DFT results

At the r²SCAN level, a random alloy of Lu0.5Sc1.5Si2O7 (space group C2/m) shows an energy of formation of -3.45 eV per atom.
According to r²SCAN+U, a configurationally random alloy of Sr2V0.75Ru0.25O4 (space group I4/mmm, No. 139) (remark: One of its two starts of the spins gave no result, and may have been far lower, so its energies are only upper limits) has an energy of formation of -2.87 eV per atom.
According to r²SCAN, a random alloy of Pd0.746Rh0.254 (space group Fm-3m) has an energy of formation of 0.04 eV per atom.
According to r²SCAN+rVV10, ZnNiTe (space group R3m) has an energy of formation of -0.28 eV per atom.
According to r²SCAN, tellurohauchecornite (BiNi9TeS8) has an energy of formation of -0.40 eV per atom.
According to r²SCAN, a configurationally random alloy of SrRu0.75Ti0.25O3 (space group Pm-3m, No. 221) has an energy of formation of -2.41 eV per atom.
At the r²SCAN level, a configurationally random alloy of Mg0.625Zn0.375GeO3 (space group R-3, No. 148) shows an energy of formation of -2.12 eV per atom.
At the r²SCAN level, a configurationally random alloy of Cr2Ga0.75Ge0.25C (space group P63/mmc, No. 194) shows an energy of formation of -0.09 eV per atom.